First-principles data

Task: estimate the DFT-HSE06 result for the complex formed by a Ga-site vacancy and Si replacing Ga in zincblende gallium phosphide (charge +1, spin 3/2, about Cs symmetry, nucleus: P with 4 Ga at 2.36 to 2.37 Å, 3.79 Å from the atom with the most spin) (remark: the ground state is unsure).
Answer: Voronoi spin population of the atom 0.047 electrons, atomic s spin population ρ$_s$ (PAW sphere) 0.002 electrons and integrated p spin density inside the atomic PAW sphere 0.028 electrons

Task: estimate the DD-PBE0 on HSE06 geometries result for the complex formed by Ta replacing Hf and Sr replacing Hf in monoclinic hafnium oxide (charge -2, spin 1/2, about C1 symmetry, nucleus: Hf with 7 O at 2.07 to 2.26 Å, 3.41 Å from the atom with the most spin).
Answer: Voronoi spin population of the atom 0.010 electrons

Task: estimate the DD-PBE0 on HSE06 geometries result for the complex formed by Ta replacing Hf and La replacing Zr in ordered Hf$_{0.5}$Zr$_{0.5}$O$_2$ in Pc (polar orthorhombic phase, Hf and Zr in alternate (001) planes, charge +1, spin 1/2, about C1 symmetry, nucleus: La with 8 O at 2.29 to 2.88 Å, part of the defect, 2.32 Å from the atom with the most spin) (remark: a lower, rearranged state exists).
Answer: Voronoi spin population of the atom 0.032 electrons

Q: What does r2SCAN on HSE06 geometries give for Rh replacing Ga in wurtzite gallium nitride in P6$_3$mc (charge 0, spin 1, about C3v symmetry, nucleus: Ga with 4 N at 1.94 to 1.96 Å, 3.22 Å from the atom with the most spin, mean of 3 alike)?
A: The Voronoi spin population of the atom is 0.006 electrons.

Q: What does PBEsol on HSE06 geometries give for the complex formed by Mn in an interstitial position and substitutional Au in silicon-I (charge +1, spin 3/2, about C3v symmetry, nucleus: Si with 4 Si at 2.34 to 2.35 Å, 4.84 Å from the atom with the most spin, mean of 3 alike) (remark: may be spin-contaminated; sensitive to the k-mesh)?
A: The Voronoi spin population of the atom is 0.029 electrons.

Q: What does PBEsol on HSE06 geometries give for the complex formed by P replacing Si and F replacing O in zircon-type ZrSiO$_4$ (charge -1, spin 1/2, about C1 symmetry, nucleus: Zr with 7 O at 2.14 to 2.33 Å and 1 F at 2.18 Å, with the most spin) (remark: this charge is never the stable one)?
A: The Voronoi spin population of the atom is 0.302 electrons.

Task: estimate the DD-PBE0 on HSE06 geometries result for Hg on Ge's site in diamond-cubic Ge in Fd-3m (at the measured lattice, charge -1, spin 1/2, about Cs symmetry, nucleus: Ge with 3 Ge at 2.42 to 2.44 Å and 1 Hg at 2.59 Å, with the most spin) (remark: probably depends on the cell's size; sensitive to the k-mesh).
Answer: Voronoi spin population of the atom 0.159 electrons

Task: estimate the PBEsol on HSE06 geometries result for the complex formed by a Sn-site vacancy and Sb replacing Sn in cassiterite (tin dioxide) (charge -2, spin 1/2, about C1 symmetry, nucleus: Sn with 6 O at 1.94 to 2.10 Å, 4.73 Å from the atom with the most spin) (remark: not fully relaxed).
Answer: Voronoi spin population of the atom 0.000 electrons